Calculated properties

compound, symmetry, system, method, remark, result
zinc-blende ZnS, No. 216, "Zn vacancy, net spin 1 μB at charge +1 and 0 μB at charge 0", HSE06 + one-dimensional multiphonon theory, "from an extrapolated curve; near or past the s-wave limit, so it only shows fast capture; such values missed their lab check badly, and real capture can be far faster", "hole-capture cross section of the 0 charge state at 300 K, direct multiphonon process 4.4e-14 cm²; hole-capture cross section of the 0 charge state at 150 K, direct multiphonon process 5.2e-14 cm²; hole-capture cross section of the 0 charge state at 450 K, direct multiphonon process 3.7e-14 cm²; hole trapping coefficient at 300 K via direct multiphonon emission, trap charge state 0 prior to capture 5e-07 cm³/s; thermal activation energy of σp near 300 K, hole capture by the defect in charge state 0 -0.01 eV"
α-quartz SiO2, -, "complex formed by Hf replacing Si and a F interstitial defect, net spin 1 μB at charge 0 and 0 μB at charge -1, in a metastable form at charge 0", DD-r²SCAN, "such barriers missed their lab check, and real ones can be far lower", "electron capture barrier Eb (classical, CCD, initial charge state q = 0) 2.33 eV; hole capture barrier from Marcus theory (initial charge state -1) 0.24 eV"
"near-interface trivalent silicon (two Si back bonds, one O back bond), HfO2 on Si(001)", -, "0.4 Å into the Si from interface 1, the upper (001) face of Si against HfO2, total charge 0, reaction: Si• + H2O → Si-OH + H", RPBE, "one path at one site in one model; the released atom ends up bonded, not free; HSE06 and r2SCAN have different tops; not checked against measurements", "ΔE‡ (forward) 1.10 eV; back-reaction barrier, Eb,rev 1.47 eV"
short-circuited Al(110)/ZrO2(001)/Al(110) capacitor with a polar Pca2_1 film, -, "8 cation planes thick, fcc Al strained to fit the film, abrupt single-domain model, polarization counted from cubic fluorite, polarized from bottom to top, with one O moved from the film's outermost layer into the electrode at the bottom interface, one per 80 Å², neutral cell", r²SCAN+rVV10, not checked against measurements; the electrode is strained by up to 6.5%; an electrode reconstructed, distance between the vacant site and its nearest Zr neighbour in the relaxed structure 2.20 Å; distance between the vacant site and its nearest O neighbour in the relaxed structure 2.37 Å; distance between the vacant site and its nearest Al neighbour in the relaxed structure 1.77 Å; distance from the moved O to the nearest O (after relaxation) 2.45 Å; distance from the moved O to the nearest Al after relaxation 1.82 Å
gas-phase oxidative addition Ir(MeCp) + H2S → IrH(MeCp)(SH), -, -, CCSD(T)//ωB97X-D3(BJ), "the same calculation in ωB97M-V missed its lab check on activation energies; strong spin-orbit coupling is left out; its basis overbinds saddles with such heavy atoms, so the barrier is probably too low", "Δ‡H at 298 K (singlet PES, referenced to separated reactants) -143.8 kJ mol⁻¹"
monoclinic HfO2, No. 14, "complex formed by Sn replacing Hf and a H interstitial defect, net spin 0 μB at charge -1 and 1 μB at charge -2, in a metastable form at charge -1", r²SCAN + one-dimensional multiphonon theory with HSE06 coupling, "one charge is never the lowest (negative U); the pair isn't bound at some charges; from an extrapolated curve; such values missed their lab check badly, and real capture can be far faster", "direct multiphonon-emission cross section for conduction-band electron capture at 300 K, q = -1 1.8e-17 cm²"
OH-terminated amorphous Ta2O5 (4.7 OH nm⁻²), -, "surface O atom (bonded to 2 Ta; accepting an H bond from N; 1.9 Å below the adsorbate-free surface's top heavy atom) beside reacted Hf(NMe2)4 (turned into C8H26HfN4 (with H2 from the slab, on O)), coverage 0.79 per nm²", HSE06 ΔSCF on r²SCAN+rVV10 geometries, "its lab check passed, but had no case like this; one small patch, and a learned potential made the glass; the surface is metastable, as it has a lower form; other products may be lower", "O 1s BE (vs. E_vac of the adsorbate-free surface, one-point calibration to experiment) 535.05 eV; ΔEB(O 1s) relative to the substrate line -0.26 eV"
cubic Sc2O3, -, "complex formed by a Sc vacancy and a H interstitial defect, charge -2, C1 symmetry, local vibrational mode: the 3rd highest of 3, a bend or wag of H across its bond to O", PBEsol at r²SCAN's lattice, -, mode frequency (harmonic) 781 cm^-1
bare Cu(100), -, "ordered monolayer of the amine C10H6F17N (R-NH2 → RNH2*, R = 1H,1H,2H,2H-perfluorodecyl), 2.63 molecules per nm², 1 per cell", BEEF-vdW on rev-vdW-DF2 geometries, not checked against measurements, monolayer formation energy per molecule from the uncoated substrate and the vapor (negative values favorable) -1.34 eV; substrate work function before coating 4.74 eV
a-In–Ga–Zn–O with cation ratio In:Ga:Zn = 10:1:1, -, "H atom (neighbours Ga at 1.64 Å (which has 3 O), In at 2.30 Å (5 O); nearest O at 2.83 and 2.85 Å) at an O vacancy holding one H (charge +1; as H on metal; the missing O was bonded to 3 In and 1 Ga; nearest metals Ga at 1.9 Å, In at 2.3 Å, In at 2.5 Å, In at 2.8 Å and In at 3.5 Å)", r2SCAN meta-GGA, "such values missed their lab check, which had only other elements; a learned potential made the glass", NQCC C_Q for ²H 0.058 MHz; asymmetry parameter of the nuclear quadrupole interaction 0.17
Pd in place of one Sc atom in the top plane of the Sc-terminated ScSi(010) surface, -, axes c < a < b, RPBE on rescaled rev-vdW-DF2 geometries, the same calculation in rev-vdW-DF2 missed its lab check on pure metals, substitution energy of Pd for Sc relative to bulk Pd and bulk Sc 0.66 eV; segregation energy ΔE_seg referenced to a like site 4.8 Å beneath the surface (negative values favour this site) -0.70 eV
a-In–Ga–Zn–O with cation ratio In:Ga:Zn = 2:1:3, -, "O atom (bonded to 3 In at 2.10 to 2.23 Å), defect-free, quenched sample 3", r²SCAN with semicore states, such values missed their lab check; a learned potential made the glass, ¹⁷O quadrupolar coupling constant C_Q 2.30 MHz
substitutional C on an O site with added H near the amorphous HfO2/amorphous In3GaZn2O8 interface, -, 6.4 Å into the amorphous In3GaZn2O8 from interface 2, HSE06 hybrid DFT, one site in one model; includes a wider rearrangement of the stack; the passivant doesn't stay bonded at the defect; not checked against measurements, "binding energy Eb referenced to an isolated H atom, positive for a bound state, with the defect charge unchanged at +6 1.66 eV; binding energy Eb referenced to an isolated H atom, positive for a bound state, with the defect charge unchanged at +5 4.73 eV; binding energy of H relative to a free H atom (positive if bound), Fermi level at the VBM of amorphous In3GaZn2O8 5.58 eV; H binding energy with EF at midgap of a-In3GaZn2O8 (free-atom reference, positive = bound) 4.45 eV; dissociation energy for release of a free H atom, EF = E_CBM of a-In3GaZn2O8 3.27 eV"
β-Si3N4(10-10) with NH2 and NH coverages of 4.5 and 4.5 nm⁻², -, "band of the rock of CH3 bonded to Si (mixed with the antisymmetric Si-C stretch of CH3 bonded to Si; the 2nd highest in wavenumber of 3 such; 2 modes per cell) at the reacting site after the step N-H* + SiMe3(NMe2) → N-SiMe3* + HNMe2, 1.3 nm² cell", HSE06-D3(BJ), not checked against measurements; the product may have lower forms, IR intensity per cell with the field normal to the surface 7.0 km/mol
gaseous GeFI3, -, name: fluorotriiodogermane, binary-encounter-Bethe (BEB) theory on G0W0 levels//ωB97X-D3(BJ), not checked against measurements, "kiz (Maxwellian, Te = 2 eV) 8.2e-16 m³/s; kiz (Maxwellian, Te = 3 eV) 6.3e-15 m³/s; kiz (Maxwellian, Te = 5 eV) 3.7e-14 m³/s; kiz (Maxwellian, Te = 10 eV) 1.7e-13 m³/s"
H3O⁺-mediated Sn–O bond hydrolysis in Sn(OH)F2–OSn(OH)3 (SnO2 cluster model) in aqueous solution, -, "3 further explicit waters, etchant at 1 mol/L, hydrolysis", LC-ωPBE-D3(BJ)/SMD//B3LYP-D4, "this method missed its lab check; includes the metal's uptake of water; the metal may hold too few waters; forms with a further bridge, which can be much lower, were left out", Gibbs energy change ΔG for forming the prereaction complex from the separated reactants at 25 °C -131.4 kJ mol⁻¹; Gibbs energy of the activated complex for tin–oxygen bond rupture minus that of the isolated reactants at 25 °C -69.2 kJ mol⁻¹; G(product complex) − G(separated reactants) at 25 °C -96.7 kJ mol⁻¹
clean GaP (110), -, "reaction Mg (adatom) + Ga (top layer) → Mg (top layer) + Ga (adatom) (incorporation of an adatom), 1.25 nm² cell", r²SCAN+rVV10, -, mean Mg–host bond length (Mg as an adatom) 2.79 Å; average bond length between Mg in the topmost layer and the host atoms 2.49 Å
p(2×2)-reconstructed clean Si(100) with buckled dimers, -, "one impact of a neutral 50 eV Ar atom, incident along the normal, on a line that passes 1.31 Å from Si 0.7 Å below the top and 0.90 Å from Si 1.4 Å below the top, slab at 0 K, depths below the host's highest atom, negative above it", r²SCAN molecular dynamics, "one trajectory, not a mean", kinetic energy of the projectile at t = 0.8 fs 50.02 eV; kinetic energy of the projectile at t = 5 fs 49.92 eV; kinetic energy of the projectile at t = 9.2 fs 49.26 eV; kinetic energy of the projectile at t = 13.5 fs 46.69 eV; kinetic energy of the projectile at t = 17.9 fs 38.37 eV; kinetic energy of the projectile at t = 23.2 fs 21.15 eV
"InGaZnO4 (amorphous, low density, 4.75 g/cm³)", -, "O atom (neighbours Ga at 1.86 Å (which has 4 O), Ga at 1.87 Å (4 O), In at 2.17 Å (5 O); 2.55 Å from the defect) at an O vacancy (charge +2; the missing O was bonded to 3 In and 1 Ga; nearest metals In at 2.0 Å, In at 2.2 Å, Ga at 2.4 Å, In at 2.8 Å and Zn at 3.6 Å), 1 eV broadening, energy scale calibrated to ZnO's measured peak", LAK with a full core hole on r²SCAN geometries, not checked against measurements; a learned potential made the glass; includes a lasting rearrangement of the glass, O K-edge XAS peak cross-section (1st of 3 peaks) 1.24 Mb; σ_abs at O K-edge peak 2 of 3 0.93 Mb; σ_abs at the 3rd of 3 O K-edge peaks 0.42 Mb
amorphous InGaO_x (In/Ga = 1/5), -, "Ga atom (bonded to 4 O; 3.86 Å from the defect) at an O vacancy with one H 2.9 Å away (charge -1; as H on metal; the missing O was bonded to 4 Ga; the metals nearest to the vacant site are Ga at 1.4 Å, Ga at 1.5 Å, Ga at 2.4 Å, Ga at 3.5 Å and Ga at 3.8 Å)", LAK on r²SCAN geometries, "such values missed their lab check; a learned potential made the glass; metals trap two of the electrons, and in HSE06 such forms are almost never as stable as charge +1", C_Q(⁷¹Ga) 13.7 MHz
"hydroxylated β-Ga2O3(010), with 5.8 terminal OH and 5.8 bridging OH per nm²", -, "etch step *Ga + *OH + HF(g) + HF(g) → *Ga-F + HF(g) + H2O(g) (HF turning OH into H2O, with a second HF as the proton's relay), 1.37 nm² cell", HSE06-D3(BJ)//r²SCAN+rVV10, -, "calculated electronic band gap of the thin slab prior to the step, with surface states included 4.62 eV; E_HOMO − E_vac of the slab before reaction -7.80 eV; energy of the lowest unoccupied state of the initial slab, referenced to vacuum -3.18 eV; calculated Eg (thin slab with surface states, after the step, any gaseous product desorbed) 4.52 eV; E_HOMO of the reacted slab (E_vac = 0, any gas product removed) -7.92 eV; lowest unoccupied energy level of the slab relative to vacuum after the reaction step and removal of any gaseous product -3.41 eV"
clean Ni(111), -, "surface Ni atom (bonded to 9 Ni, and to Cl of the adsorbate; level with the adsorbate-free surface's top heavy atom; one of 3 alike) beside reacted MoO2Cl2 (split into ClMoO2 (on Ni) and Cl (on Ni)), coverage 1.20 per nm²", PBEsol ΔSCF on r²SCAN+rVV10 geometries, "its lab check passed, but had no case like this; other products may be lower; about the mean of a spin-split line", ΔEB(Ni 2p3/2) relative to the substrate line -0.24 eV
AlAs, F-43m, "B on Al's site at the Al core of the perfect 60° dislocation, Burgers vector 1/2⟨110⟩, line along ⟨110⟩, glide plane (111), core structure: glide set, with a 5/7 ring and a single period, one defect per 16.1 Å of line", HSE06 on r²SCAN geometries, not checked against measurements, "lowest-formation-energy charge state in the dislocation core, EF at midgap 0.00 e; equilibrium charge state q in the bulk for EF = E_VBM + Eg/2 0.00 e; ε(0/-1) − E_VBM,bulk at the core 1.43 eV"
CH2-bridged OSG (SiCOH) with CH2 at 25% of the bridging sites (modeled as Si32C16O48H32), -, "reaction Si-C + HBr → Si-Br + H-C of one molecule with one Si-C bond, at one 1.87 Å bond picked for a low transition state, with the attacked Si bonded to 2 O and 2 C, and the leaving C to 2 H and 2 Si at angles of 108°, 108° and 120° to the bond, before the molecule comes", r²SCAN+rVV10, the glass is a bond-switching model, attacked-Si Bader charge 3.03 e; q_Bader(leaving C) -1.44 e